We ran optB88-vdW on Sr₂HfRuO₆ (P4/mmm, No. 123) (under biaxial strain of +3% in the (110) plane, other dimensions fixed) and found that its total magnetic moment per atom is 0.20 μB per atom.

We ran DFT-PBEsol on Ti₂TaMoSi₄ (Pmm2, No. 25) (+0.75% equibiaxial strain in (001)) and found that its computed band gap Eg is 0.00 eV.

When a sheet of Ga2SeS is calculated with HSEsol, the computed band gap Eg is 3.06 eV.

When Al₄P₂AsSb (Amm2, No. 38) is calculated with DFT-PBE (remark: doubtful), the static relative permittivity is 11.7.

When Ga₂AsBi (P4̄m2, No. 115) (P = 1 GPa) is calculated with LDA (VWN), the DOS within ~0.2 eV of EF is 0.420 states/eV per atom and the mean carrier speed at the Fermi energy is 9.671 10⁵ m/s.

We ran rSCAN on a free-standing 2D crystal of GeSb₂Te₄ (uniaxially strained in-plane by +1%, normal to a shortest lattice vector) (remark: doubtful) and found that its electron affinity is 4.30 eV.

We ran DFT-PBEsol on MgAl (P2/m, No. 10) (-0.5% [001] uniaxial strain) and found that its strain energy per atom is 0.115 meV/atom and its axial stress under uniaxial loading (tensile positive) is -0.229 GPa.

Experiment gives HgTe (F-43m) a band gap of 0.0 eV (300 K). We ran PBE0 on wurtzite HgTe (P6₃mc, No. 186) (remark: doubtful: the k-mesh, or the interpolation on it, may be too coarse) and found that its computed band gap Eg is 0.62 eV.

We ran DFT-r2SCAN on Mn₃PO₇ (R3m, No. 160) and found that its total magnetic moment per atom is 1.09 μB per atom.

We ran DFT (LDA) on Tl (P6₃/mmc, No. 194) and found that its DOS within ~0.2 eV of EF is 0.456 states/eV per atom, its mean carrier speed at the Fermi energy is 10.61 10⁵ m/s, its direction-averaged ωp is 7.211 eV, its basal-plane Drude plasma energy ħω_p is 6.674 eV, its bare c-axis plasma frequency ωp,c is 8.179 eV and its orientation-averaged ρλ product is 11.73 10⁻¹⁶ Ω m².

We ran RPBE on NaCuSe (P4/nmm, No. 129) and found that its computed band gap Eg is 0.17 eV.

We ran DFT-PBE on Zr₃Si₃N₈ (R3, No. 146) (-1% [0001] uniaxial strain) and found that its computed band gap Eg is 2.45 eV.

When InGaAlSb₃ (P3m1, No. 156) is calculated with MACE-MPA-0 (machine-learned potential), the average volume per atom is 31.9 Å^3/atom.

We ran vdW-DF-cx on Cu₄In₃AlO₈ (C2/m, No. 12) (+0.75% equibiaxial strain in (001)) and found that its me* is 0.46 m_0.

When NbMoS₂Se₂ (P3m1, No. 156) is calculated with DFT-r2SCAN, the DOS within ~0.2 eV of EF is 0.452 states/eV per atom.

When CaZn5 (F-43m) is calculated with PBE+D4 (remark: doubtful), the density of states at the Fermi level is 0.371 states/eV per atom.

We ran PET-OMat-S (machine-learned potential) on Na3In (I4/mmm) (at 4 GPa) and found that its average volume per atom is 24.5 Å^3/atom.

When Zr₃Nb₃C₄ (P3m1, No. 156) (P = 5 GPa) is calculated with LDA (VWN), the DOS within ~0.2 eV of EF is 0.517 states/eV per atom.

When Sn₃ZnO₄ (Pmm2, No. 25) (35% unlike-species pairs, Pmm2 ordering) is calculated with SevenNet-0+D3(BJ) (machine-learned potential) (remark: doubtful: it relaxed to a cell whose proportions differ from the given one's by over 8%), the average volume per atom is 16.0 Å^3/atom.

When In₄ScBAs₅N (P3m1, No. 156) is calculated with PET-OMat-S (machine-learned potential), the lowest q = 0 optical phonon frequency ν_opt (minus sign if imaginary) is -136.5 cm^-1.

When GaSb₃N₄ (P4̄3m, No. 215) is calculated with DFT-PBE, the formation energy from the elements is 0.75 eV atom⁻¹.

When SnTeO4 (Cmmm) is calculated with TPSS, the me* is 0.43 m_0.

We ran DFT-r2SCAN on Cd2HgF6 (P-3m1) and found that its me* is 0.42 m_0.

We ran PBE+D3(BJ) on Mo4S7Se (Pm) and found that its cell length a is 5.477 angstrom, its unit-cell parameter b is 3.164 angstrom, its c-axis length is 12.17 angstrom, its calculated density is 5.410 g/cm3, its average distance from each atom to its closest neighbor is 2.408 angstrom and its lattice parameter β (conventional cell) is 90.02 degrees.

We ran PBE+D3(BJ) on FeZnAsCl (Cm, No. 8) and found that its highest spin magnetic moment among all atomic sites is 3.146 μ_B.

We ran WC on Li₂PbNAs (P4/mmm, No. 123) (-1% equibiaxial strain in (001)) and found that its DOS within ~0.2 eV of EF is 0.559 states/eV per atom.

When Ta5MoC3N3 (P3m1) (-2% uniaxial strain along [11-20]) is calculated with DFT (LDA), the DOS within ~0.4 eV of EF is 0.335 states/eV per atom, the strain energy per atom is 7.596 meV/atom and the axial stress under uniaxial loading (tensile positive) is -11.84 GPa.

When Be₁₂Fe (I4/mmm, No. 139) is calculated with DFT-PBE, the DOS within ~0.4 eV of EF is 0.215 states/eV per atom.

When SrIn2Ag (P4/mmm) (-1.5% uniaxial strain along [100]) is calculated with PET-OMat-S (machine-learned potential) (remark: without LO-TO splitting), the highest Γ-point phonon frequency is 127 cm^-1.

When CdZn₂S₂Se (P3m1, No. 156) is calculated with DFT-PBEsol (remark: doubtful), the relative permittivity εr (electronic contribution, averaged over directions) is 6.676 and the n_avg (long-wavelength limit, mean over directions) is 2.584.

When VNiAs (F4̄3m, No. 216) (lattice fixed to that of VNiSb) is calculated with DFT-PBEsol, the B0 is 72 GPa.

When NaLiC2 (C2) is calculated with DFT-PBE, the cell length a is 6.532 angstrom, the unit-cell parameter b is 6.175 angstrom, the c-axis length is 9.542 angstrom, the calculated density is 1.423 g/cm3, the average distance from each atom to its closest neighbor is 1.800 angstrom and the lattice parameter β (conventional cell) is 101.1 degrees.